Calculated properties

r2SCAN+rVV10 gives the reaction MoO2Cl2 → MoO2Cl2* (in which the surface's O-Si bond parts) at a full inhibitor layer of aniline (bound by aniline → C6H6N* + H*; 1.4 per nm²), less one molecule per cell, on SiO₂ (amorphous, dried, strained exposed Si, 1.4 free OH/nm²) (lateral cell area: 1.45 nm²) (remark: an unconfirmed saddle; one patch of a glass that a learned potential made; the slab has a lower form) a Bader charge of the reacting Si atom at the transition state of 3.31 e and a Bader charge of the reacting Mo atom at the transition state of 2.46 e.

r2SCAN+rVV10 predicts that the reaction Si(nBu)(OH)3 → C4H11O3Si* + H* (by O-H scission, opening one of the surface's Si-N bonds; Si(nBu)(OH)3 = butyltrihydroxysilane) on amorphous Si3N4 with 4.3 NH2 and 4.3 NH per nm² (1.16 nm² cell) (remark: crowded by its periodic images; one patch of a glass that a learned potential made; the slab has a lower form) has a Bader charge of the reacting Si atom at the transition state of 3.17 e, a Bader charge of the reacting N atom at the transition state of -1.69 e, a Bader charge of the reacting O atom at the transition state of -1.59 e and a Bader charge of the reacting H atom at the transition state of 0.49 e.